Ca2Mg2HfScGe4 in Amm2
functional: PBEsol
mass per unit volume: 5.191 g/cc
average distance from each atom to its closest neighbor: 2.713 Å
a-axis lattice constant: 4.097 Å
b: 10.25 Å
lattice parameter c: 9.792 Å
mean Hf–neighbor distance (6 nearest neighbors): 2.861 Å

Bi8TeSe5 in P2/m
functional: PBE+D3(BJ)
mass per unit volume: 8.539 g/cc
average distance from each atom to its closest neighbor: 2.973 Å
a-axis lattice constant: 7.448 Å
b: 4.311 Å
lattice parameter c: 13.53 Å
conventional unit-cell parameter β: 100.9 °

Ga4ScAl3P8 in Fmm2
functional: PBEsol
mass per unit volume: 3.242 g/cc
average distance from each atom to its closest neighbor: 2.375 Å
a-axis lattice constant: 7.772 Å
b: 7.776 Å
lattice parameter c: 22.12 Å
mean Al–neighbor distance (4 nearest neighbors): 2.372 Å

Pt4SiGe in Cmmm
functional: PBE
mass per unit volume: 14.84 g/cc
average distance from each atom to its closest neighbor: 2.513 Å
mean Si–neighbor distance (8 nearest neighbors): 2.507 Å
mean Ge–neighbor distance (8 nearest neighbors): 2.544 Å

MgCd2O3 in Cm
functional: LDA
mass per unit volume: 5.776 g/cc
average distance from each atom to its closest neighbor: 2.040 Å
a-axis lattice constant: 17.98 Å
b: 3.422 Å
lattice parameter c: 5.552 Å
conventional unit-cell parameter β: 90.21 °

MgCdAl3InS8 in R3m
functional: r²SCAN
mass per unit volume: 3.485 g/cc
average distance from each atom to its closest neighbor: 2.450 Å
a-axis lattice constant: 7.292 Å
lattice parameter c: 18.28 Å
mean In–neighbor distance (6 nearest neighbors): 2.593 Å
mean Al–neighbor distance (6 nearest neighbors): 2.443 Å

HfTiMo2S4Te4 in P3m1
functional: PBE+D3(BJ)
mass per unit volume: 6.721 g/cc
average distance from each atom to its closest neighbor: 2.553 Å
a-axis lattice constant: 3.424 Å
lattice parameter c: 25.73 Å
mean Ti–neighbor distance (3 nearest neighbors): 2.382 Å
mean Hf–neighbor distance (3 nearest neighbors): 2.483 Å

MoAsP in Cm
functional: PBEsol
mass per unit volume: 7.229 g/cc
average distance from each atom to its closest neighbor: 2.446 Å
a-axis lattice constant: 8.768 Å
b: 3.204 Å
lattice parameter c: 7.579 Å
conventional unit-cell parameter β: 119.4 °

BiMnO3 in R3c
functional: PBEsol
mass per unit volume: 8.645 g/cc
average distance from each atom to its closest neighbor: 2.045 Å
a-axis lattice constant: 5.522 Å
lattice parameter c: 13.61 Å
mean Mn–neighbor distance (6 nearest neighbors): 1.996 Å
experimental value: BiMnO3 (perovskite): density = 8.43 g/cm³ (from unit-cell volume)

Sn2HfGe3Si2O16 in Pmm2
functional: PBEsol
mass per unit volume: 6.491 g/cc
average distance from each atom to its closest neighbor: 1.858 Å
a-axis lattice constant: 6.341 Å
b: 6.442 Å
lattice parameter c: 5.925 Å
mean Ge–neighbor distance (6 nearest neighbors): 1.925 Å

La2Mg5Cd3 in C222
functional: PBEsol
mass per unit volume: 4.812 g/cc
average distance from each atom to its closest neighbor: 2.949 Å
a-axis lattice constant: 6.236 Å
b: 12.94 Å
lattice parameter c: 6.301 Å
mean Cd–neighbor distance (5 nearest neighbors): 2.901 Å

TaV4WC6 in P-6
functional: PBEsol
mass per unit volume: 9.136 g/cc
average distance from each atom to its closest neighbor: 2.127 Å
a-axis lattice constant: 4.967 Å
lattice parameter c: 5.450 Å
mean W–neighbor distance (6 nearest neighbors): 2.127 Å
mean Ta–neighbor distance (6 nearest neighbors): 2.184 Å

CaCd2C3N6 in C2/m
functional: PBEsol
mass per unit volume: 3.959 g/cc
average distance from each atom to its closest neighbor: 1.522 Å
a-axis lattice constant: 6.175 Å
b: 10.68 Å
lattice parameter c: 5.309 Å
conventional unit-cell parameter β: 112.8 °

PdPtGe2 in Pmn21
functional: PBEsol
mass per unit volume: 11.59 g/cc
average distance from each atom to its closest neighbor: 2.484 Å
a-axis lattice constant: 3.649 Å
b: 5.717 Å
lattice parameter c: 6.137 Å
mean Pt–neighbor distance (10 nearest neighbors): 2.726 Å

PtPdNi2SiGe3 in Pm
functional: PBEsol
mass per unit volume: 9.656 g/cc
average distance from each atom to its closest neighbor: 2.370 Å
a-axis lattice constant: 5.424 Å
b: 3.521 Å
lattice parameter c: 5.987 Å
conventional unit-cell parameter β: 90.33 °

RuCoPdNiSi8 in Cm
functional: PBEsol
mass per unit volume: 5.448 g/cc
average distance from each atom to its closest neighbor: 2.325 Å
a-axis lattice constant: 13.12 Å
b: 3.869 Å
lattice parameter c: 6.696 Å
conventional unit-cell parameter β: 99.75 °

L10 PdPt in P4/mmm
functional: PBE
mass per unit volume: 16.26 g/cc
average distance from each atom to its closest neighbor: 2.789 Å
mean Pt–neighbor distance (12 nearest neighbors): 2.792 Å
mean Pd–neighbor distance (12 nearest neighbors): 2.792 Å

HfWO5 in Cc
functional: LDA
mass per unit volume: 8.886 g/cc
average distance from each atom to its closest neighbor: 1.855 Å
a-axis lattice constant: 12.98 Å
b: 4.806 Å
lattice parameter c: 5.523 Å
conventional unit-cell parameter β: 106.3 °

ScAlO3 (scandium orthoaluminate) in R3c
functional: PBE
mass per unit volume: 3.963 g/cc
average distance from each atom to its closest neighbor: 1.928 Å
a-axis lattice constant: 5.111 Å
lattice parameter c: 13.32 Å
mean Al–neighbor distance (6 nearest neighbors): 1.943 Å
experimental value: ScAlO3 (perovskite, Pnma): density = 4.28 g/cm³

Na6Li2HfO6 in P1
functional: PBEsol
mass per unit volume: 3.908 g/cc
average distance from each atom to its closest neighbor: 2.099 Å
a-axis lattice constant: 5.844 Å
b: 5.916 Å
lattice parameter c: 6.778 Å
mean Li–neighbor distance (4 nearest neighbors): 2.082 Å

HfZr3O8 in I-42m
functional: PBE
mass per unit volume: 6.976 g/cc
average distance from each atom to its closest neighbor: 2.075 Å
a-axis lattice constant: 5.115 Å
lattice parameter c: 10.56 Å
mean Hf–neighbor distance (4 nearest neighbors): 2.072 Å
mean Zr–neighbor distance (4 nearest neighbors): 2.077 Å

WHfTiVO8 in P2
functional: PBEsol
mass per unit volume: 6.674 g/cc
average distance from each atom to its closest neighbor: 1.939 Å
a-axis lattice constant: 5.476 Å
b: 5.474 Å
lattice parameter c: 5.577 Å
conventional unit-cell parameter β: 118.7 °

Lu2Si4TaNbO16 in P-4m2
functional: PBEsol
mass per unit volume: 6.399 g/cc
average distance from each atom to its closest neighbor: 1.714 Å
a-axis lattice constant: 6.591 Å
lattice parameter c: 5.927 Å
mean Nb–neighbor distance (8 nearest neighbors): 2.121 Å
mean Ta–neighbor distance (8 nearest neighbors): 2.119 Å

MgCdTiSnO6 in R3
functional: PBEsol
mass per unit volume: 5.733 g/cc
average distance from each atom to its closest neighbor: 2.001 Å
a-axis lattice constant: 5.291 Å
lattice parameter c: 14.31 Å
mean Cd–neighbor distance (6 nearest neighbors): 2.330 Å
mean Mg–neighbor distance (6 nearest neighbors): 2.128 Å

MgCd3Zn2O6 in Cm
functional: PBEsol
mass per unit volume: 7.090 g/cc
average distance from each atom to its closest neighbor: 2.130 Å
a-axis lattice constant: 10.05 Å
b: 4.525 Å
lattice parameter c: 6.328 Å
conventional unit-cell parameter β: 106.8 °

CsRbMg2Cl6 in P-6m2
functional: PBE
mass per unit volume: 2.723 g/cc
average distance from each atom to its closest neighbor: 2.750 Å
a-axis lattice constant: 7.348 Å
lattice parameter c: 6.255 Å
mean Cs–neighbor distance (12 nearest neighbors): 3.771 Å
mean Rb–neighbor distance (12 nearest neighbors): 3.769 Å

Na3TaNb2O9 in P-3m1
functional: PBE
mass per unit volume: 5.105 g/cc
average distance from each atom to its closest neighbor: 2.150 Å
a-axis lattice constant: 5.623 Å
lattice parameter c: 6.887 Å
mean Ta–neighbor distance (6 nearest neighbors): 1.990 Å
mean Nb–neighbor distance (6 nearest neighbors): 1.987 Å

Sc6InGa2N9 in P-31m
functional: PBE
mass per unit volume: 5.296 g/cc
average distance from each atom to its closest neighbor: 2.204 Å
a-axis lattice constant: 5.535 Å
lattice parameter c: 7.682 Å
mean Ga–neighbor distance (6 nearest neighbors): 2.206 Å
mean In–neighbor distance (6 nearest neighbors): 2.290 Å

Pb2GeSiO8 in I-4
functional: PBEsol
mass per unit volume: 8.088 g/cc
average distance from each atom to its closest neighbor: 1.804 Å
a-axis lattice constant: 4.865 Å
lattice parameter c: 11.16 Å
mean Pb–neighbor distance (8 nearest neighbors): 2.295 Å

BaSrZrRuO6 in Pmmm
functional: PBEsol
mass per unit volume: 6.441 g/cc
average distance from each atom to its closest neighbor: 2.164 Å
a-axis lattice constant: 4.031 Å
b: 5.709 Å
lattice parameter c: 5.750 Å
mean Sr–neighbor distance (12 nearest neighbors): 2.844 Å

Al4As3PO16 in I-4
functional: PBEsol
mass per unit volume: 2.629 g/cc
average distance from each atom to its closest neighbor: 1.671 Å
a-axis lattice constant: 7.205 Å
lattice parameter c: 15.08 Å
mean As–neighbor distance (4 nearest neighbors): 1.695 Å
mean P–neighbor distance (4 nearest neighbors): 1.536 Å

smithsonite (ZnCO3) in R-3c
functional: PBEsol
mass per unit volume: 4.454 g/cc
average distance from each atom to its closest neighbor: 1.456 Å
a-axis lattice constant: 4.665 Å
lattice parameter c: 14.88 Å
mean Zn–neighbor distance (6 nearest neighbors): 2.105 Å
experimental value: density = 4440 kg/m³, a = 4.653 Å (smithsonite)